First-principles data

We ran ωB97M-V/SMD//B3LYP-D4 with no outer waters on aqueous [In(OH)2(H2O)4]⁺ (octahedral, singlet) and found that its WBI(In–OH) is 0.59 and its In–O(water) Wiberg bond order is 0.25.